First-principles data

reactant adduct in the vapor-phase ligand-exchange step WBr5 + Al(CH3)3 → W(CH3)Br4 + Al(CH3)2Br, doublet | ωB97X-D3(BJ) | W-Br bond length (bond that breaks during the reaction) 2.49 angstrom | W-Br Mayer bond order (bond broken by the reaction) 0.89 | Al-C bond length (bond that breaks during the reaction) 1.97 angstrom | Al-C Mayer bond order (bond broken by the reaction) 1.03 | W-C internuclear distance for the bond formed in going from reactants to products 4.05 angstrom | Mayer bond order for the tungsten–carbon bond established in the course of the reaction 0.02
the transition state of the gas-phase ligand exchange WHBr4 + SiH4 → WH2Br3 + SiH3Br, doublet path | ωB97X-V | W-Br distance (breaking bond) 2.64 angstrom | MBO(W–Br) for the breaking bond 0.59 | Si-H distance (breaking bond) 1.83 angstrom | MBO(Si–H) for the breaking bond 0.30 | W-H distance (forming bond) 1.73 angstrom | Mayer bond order of the forming W-H bond 0.61
pre-reaction complex of the gas-phase protolysis W(NH2)3Br2 + NH3 → W(NH2)4Br + HBr, doublet | ωB97X-D3(BJ) | W-Br bond length (bond that breaks during the reaction) 2.51 angstrom | W-Br Mayer bond order (bond broken by the reaction) 0.89 | H-N bond length (bond that breaks during the reaction) 1.02 angstrom | H-N Mayer bond order (bond broken by the reaction) 0.95 | W-N internuclear distance for the bond formed in going from reactants to products 2.35 angstrom | Mayer bond order for the tungsten–nitrogen bond established in the course of the reaction 0.39
transition state of the gas-phase ligand metathesis of WBr5 with SiCl4 yielding WBr4Cl and SiBrCl3, doublet path | ωB97X-D3(BJ) | W-Br distance (breaking bond) 2.60 angstrom | MBO(W–Br) for the breaking bond 0.61 | Si-Cl distance (breaking bond) 2.31 angstrom | MBO(Si–Cl) for the breaking bond 0.71 | W-Cl distance (forming bond) 2.49 angstrom | Mayer bond order of the forming W-Cl bond 0.57
pre-reaction complex of the gas-phase protolysis WBr4F + HF → WBr3F2 + HBr, doublet | ωB97X-D3(BJ) | W-Br bond length (bond that breaks during the reaction) 2.50 angstrom | W-Br Mayer bond order (bond broken by the reaction) 0.93 | H-F bond length (bond that breaks during the reaction) 0.95 angstrom | H-F Mayer bond order (bond broken by the reaction) 0.89 | W-F internuclear distance for the bond formed in going from reactants to products 2.42 angstrom | Mayer bond order for the tungsten–fluorine bond established in the course of the reaction 0.21
exchange reaction WH3Br2(g) + SiH4(g) → WH4Br(g) + SiH3Br(g) | ωB97X-D3(BJ) | first reactant's reacting W–Br bond length 2.37 angstrom | W-Br Mayer BO (reacting bond, reactant 1) 1.20 | Hirshfeld charge of W in the first reactant 0.35 e | reacting Si-H bond distance in reactant 2 1.48 angstrom | MBO(Si–H) for the reacting bond in the second reactant 0.96 | Hirshfeld charge on Si in the second reactant 0.29 e